{"compound": "Mn1 Nb5 Pt4", "space_group": "P4/mmm", "system": "constrained to the Nb5MnRh4 lattice", "method": "r²SCAN", "D(E) averaged from about 0.2 eV below to about 0.2 eV above E_F [states/eV per atom]": 0.768}
{"compound": "Br6 Cs1 K1 U1", "space_group": "F-43m", "system": "+1% (111) biaxial strain", "method": "PBEsol", "remark": "doubtful", "D(E) averaged from about 0.2 eV below to about 0.2 eV above E_F [states/eV per atom]": 1.110, "spin polarization near E_F [%]": 100}
{"compound": "Fe1 Na2 Ru1 S6", "space_group": "R-3", "method": "PBEsol", "D(E) averaged from about 0.2 eV below to about 0.2 eV above E_F [states/eV per atom]": 0.774, "spin polarization near E_F [%]": 6.39, "maximum site-projected spin moment [μ_B]": 1.806}
{"compound": "Ag1 Au1 Hg4 Zr2", "space_group": "Amm2", "method": "r²SCAN+SOC", "D(E) averaged from about 0.2 eV below to about 0.2 eV above E_F [states/eV per atom]": 0.547}
{"compound": "Au1 C2 U1", "space_group": "P4/nmm", "method": "rVV10", "D(E) averaged from about 0.2 eV below to about 0.2 eV above E_F [states/eV per atom]": 1.013, "spin polarization near E_F [%]": 31.71, "maximum site-projected spin moment [μ_B]": 1.340}
{"compound": "Ba1 Cu1 P2 Sr1", "space_group": "Cmc21", "system": "+2% (001) biaxial strain", "method": "r²SCAN", "D(E) averaged from about 0.2 eV below to about 0.2 eV above E_F [states/eV per atom]": 0.592, "energy relative to the unstrained structure [meV atom⁻¹]": 4.854, "average in-plane stress (tensile positive) [GPa]": 1.427}
{"compound": "Cl6 Cu1 Na2 Sn1", "space_group": "R3", "system": "P = 1 GPa", "method": "HSE06", "D(E) averaged from about 0.2 eV below to about 0.2 eV above E_F [states/eV per atom]": 0.177}
{"compound": "V4AuAlB2", "space_group": "P-6m2", "system": "on the lattice of V4AuAlC2", "method": "HSE06", "D(E) averaged from about 0.2 eV below to about 0.2 eV above E_F [states/eV per atom]": 0.289}
{"compound": "Ag1 Ga1 Zr1", "space_group": "P-62m", "method": "r²SCAN", "D(E) averaged from about 0.2 eV below to about 0.2 eV above E_F [states/eV per atom]": 0.311, "G_Hill [GPa]": 49.97, "E_Hill [GPa]": 131.8, "single-crystal elastic constant C11 [GPa]": 178.8, "single-crystal elastic constant C12 [GPa]": 88.21, "single-crystal elastic constant C13 [GPa]": 97.46}
{"compound": "Cu5 Ni3", "space_group": "P4mm", "method": "r²SCAN", "D(E) averaged from about 0.2 eV below to about 0.2 eV above E_F [states/eV per atom]": 0.826}
{"compound": "NpRu2Si2", "space_group": "I4/mmm", "method": "PBEsol", "D(E) averaged from about 0.2 eV below to about 0.2 eV above E_F [states/eV per atom]": 2.109, "spin polarization near E_F [%]": 74.52, "G_Hill [GPa]": 56.77, "E_Hill [GPa]": 153.6, "single-crystal elastic constant C11 [GPa]": 221.7, "single-crystal elastic constant C12 [GPa]": 185.8}
{"compound": "Mg1 Pd6 Ta1", "space_group": "P4/mmm", "method": "PBEsol", "D(E) averaged from about 0.2 eV below to about 0.2 eV above E_F [states/eV per atom]": 0.487, "G_Hill [GPa]": 81.35, "E_Hill [GPa]": 212.6, "single-crystal elastic constant C11 [GPa]": 256.2, "single-crystal elastic constant C12 [GPa]": 155.4, "single-crystal elastic constant C13 [GPa]": 146.8}